| Compound | Symmetry | System | Theory | Remark | Result |
|---|---|---|---|---|---|
| double perovskite Ca2AlTaO6 | - | (010) facet, slab thickness = 10.8 Å | PBEsol | - | IP 6.0 eV |
| tetragonal La2FeAlO6 | No. 87 | (100) facet, slab thickness = 5.4 Å | SOGGA | not the ground state | total magnetic moment per atom 0.5 μ_B/atom |
| cubic MgAuSb | No. 216 | (110) facet, slab thickness = 11.4 Å | r²SCAN+D3(BJ) | - | surface formation energy 0.9 J/m^2 |
| tetragonal Ti2Pd2AlSb | No. 122 | (110) facet, slab thickness = 6.4 Å | r²SCAN | - | mean NN distance 2.536 Å; film thickness (nucleus to nucleus) 4.682 Å; minimum interatomic distance 2.463 Å |
| triclinic HMnCl3 | No. 2 | neutral vacancy on the Cl sublattice (V_Cl) (site 2 of 3), supercell size: 30 atoms | rVV10 | not the ground state | total magnetic moment per cell 29 Bohr magnetons |
| orthorhombic MgP2 | No. 33 | Te substitutional on P (Te_P) (site 2 of 2), sublattice concentration 1/16 | r²SCAN | - | energy of substitution 1.2 eV |
| rhombohedral Y8GaTe4S3 | No. 166 | Se substitutional on Te (Se_Te) (site 1 of 2), sublattice concentration 1/8 | r²SCAN | - | density of states within about 0.4 eV of the Fermi energy 0.359 states/eV per atom |
| NbMoNi2Al4 | P-4m2 | neutral Mo vacancy, 32-atom cell, from the pure elements | PBEsol | - | defect formation energy 0.7 eV |
| orthorhombic Ag2ZnF5 | No. 63 | (001) facet, slab thickness = 10.6 Å | PBEsol | - | surface formation energy 0.2 J/m^2 |
| rhombohedral CdHgSeTe | No. 160 | (11-20) facet, slab thickness = 4.5 Å | PBEsol | - | electron affinity 3.9 eV |
| triclinic CuWO4 | P-1 | Re substituting for Cu, 1 in 4 | r²SCAN | not the ground state | unit cell dimension a 4.672 Å; b 4.935 Å; unit cell dimension c 5.775 Å; average distance from the dopant site to its 4 nearest neighbors 2.003 Å; relative change in volume per atom -0.261 % |
| Zr2Nb2C3 | C2/m | - | SOGGA11 | - | volume 14 Å3/atom |
| monoclinic SnGePbSi5 | No. 8 | - | r²SCAN | - | unit cell dimension a 8.137 Å; b 8.211 Å; unit cell dimension c 5.793 Å |
| tetragonal TiAl | No. 141 | - | r²SCAN | - | unit cell dimension a 3.842 Å; unit cell dimension c 8.791 Å |
| Ga3Al3Sb2PAs3 | Cm | - | vdW-DF2 | doubtful: the gap is so narrow that the bands may be crossed or inverted | calculated energy gap 0.1 eV |
| tetragonal AgIn5Sb | No. 107 | (100) facet, slab thickness = 4.9 Å | LDA | - | calculated energy gap 0.0 eV |